{"compound": "bare β-Si3N4(10-10)", "system": "surface N atom (bonded to 3 Si, and to Al of the adsorbate; level with the adsorbate-free surface's top heavy atom) beside reacted AlCl3 (split into AlCl (on N) and 2 × Cl (on Si)), coverage 0.76 per nm²", "method": "r2SCAN+rVV10", "remark": "other products may be lower", "smallest bonded N–Si distance [Å]": 1.78, "max. N-Si bond distance [Å]": 1.81, "surface–adsorbate N–Al bond length [Å]": 2.20}